{"formula": "A-type La2O3", "case": "Mn interstitial defect", "xc": "r2SCAN meta-GGA", "Bader charge of the Mn atom in charge state +5 [e]": 1.92, "Bader charge of the Mn atom in charge state +4 [e]": 1.86, "Bader charge of the Mn atom in charge state +3 [e]": 1.66, "Bader charge of the Mn atom in charge state +2 [e]": 1.36, "Bader charge of the Mn atom in charge state +1 [e]": 0.92, "Bader charge of the Mn atom in charge state -1 [e]": 0.12}
{"formula": "argutite (GeO2)", "case": "Mn interstitial defect", "xc": "r2SCAN meta-GGA", "remark": "this charge state isn't settled", "Bader charge of the Mn atom in charge state +2 [e]": 1.46}